Calculated properties

| compound | space group | theory | bulk modulus [GPa] |
|---|---|---|---|
| rhombohedral ordered Mg0.5Zn0.5Se | R3m | PET-OMAD-S (machine-learned potential) | 53 |
| Ba3Zn3AsPTeO14 | P3 | MACE-MPA-0 (machine-learned potential) | 75 |
| monoclinic MgCd3Zn2O6 (magnesium cadmium zinc oxide) | Cm | MACE-MPA-0 (machine-learned potential) | 118 |
| trigonal GaIn5N3As3 | P31m | DFT (LDA) | 83 |
| trigonal ordered MgI1.75Br0.25 | P3m1 | PET-OMAD-S+D3(BJ) (machine-learned potential) | 22 |
| zinc-blende Si0.5Ge0.5 | - | GFN1-xTB (tight binding) | 76 |
| Mn3Pd3SiGe2 | P-62m | MACE-MPA-0 (machine-learned potential) | 124 |
| hexagonal La3ScGe3 (lanthanum scandium germanide) | P-6m2 | DFT-r2SCAN | 59 |